Calculated properties

DFT-HSE06 gives SrRuSb2 (100) (P4/nmm, no. 129) (4.4 Å thin film) a theoretical energy band gap of 0.7 eV. r2SCAN+D3(BJ) predicts that Ag2SbF8 (100) (C2/m, no. 12) (10.0 Å thin film) has a theoretical energy band gap of 0.0 eV. DFT-HSE06 predicts that a (010)-oriented film of Ir2MnTe6 (with a thickness of about 8 Å, orientation given in the ordered crystal's own axes) has a theoretical energy band gap of 0.0 eV. DFT-HSE06 predicts that TaAu5 (P-62m, no. 189) has a theoretical energy band gap of 0.0 eV. DFT-HSE06 predicts that Ca2PdH4 (100) (I4/mmm, no. 139) (5.3 Å thin film) has a theoretical energy band gap of 0.0 eV. vdW-DF3-opt2 predicts that Y3Ni2Si2 (Immm, no. 71) has a theoretical energy band gap of 0.0 eV. HSE12s gives TiAg2F8 (P-3m1, no. 164) a theoretical energy band gap of 0.0 eV. PBEsol+DMFT gives TiAl (0001) (R-3m, no. 166) (9.1 Å thin film) a theoretical energy band gap of 0.0 eV. Experimentally, bulk TiAl (phase not stated) has a band gap of 0 eV (metallic, no gap). DFT-HSE06 predicts that BaCuBSe3 (001) (C2/m, no. 12) (21.2 Å thin film) has a theoretical energy band gap of 1.8 eV. DFT-PBEsol predicts that In2GaAl2Sb5 (I-4m2, no. 119) has a theoretical energy band gap of 0.3 eV. DFT-PBEsol gives a (001)-oriented film of LaAu (~9 Å thick, outermost Au replaced by Cu) a theoretical energy band gap of 0.0 eV. DFT-HSE06 predicts that CaMg5Sn6 (C2/m, no. 12) has a theoretical energy band gap of 0.0 eV. rVV10 gives a sheet of ZnMoF6 (C2/m) (1 layer) a theoretical energy band gap of 0.2 eV. DFT-r2SCAN gives HgGaSbTe (R3m, no. 160) a theoretical energy band gap of 0.0 eV. DFT-PBEsol predicts that SrHOCl (11-20) (P63mc, no. 186) (10.3 Å thin film) has a theoretical energy band gap of 4.3 eV. HISS gives the (001) surface of BaPdSn (P213) (10.6 Å film) a theoretical energy band gap of 0.0 eV.